DFT (LDA) predicts that a neutral Te vacancy (site 2 of 3) in Sb3AsTe3 (C2/m) (42-atom cell) has a DOS near EF (about ±0.4 eV) of 0.266 states/eV per atom. DFT (PBEsol) gives the neutral Al_{Cu} defect in Pt₃AgCu₂Al₂ (Pmmm, no. 47) (32-atom host supercell) a DOS near EF (about ±0.4 eV) of 0.276 states/eV per atom. DFT (LDA) predicts that V₄Ni₃ (P6/mmm, no. 191) has a DOS near EF (about ±0.4 eV) of 1.139 states/eV per atom. r²SCAN+D3(BJ)-ATM predicts that YScGe₂ (Pmc2₁, no. 26) has a DOS near EF (about ±0.4 eV) of 0.459 states/eV per atom.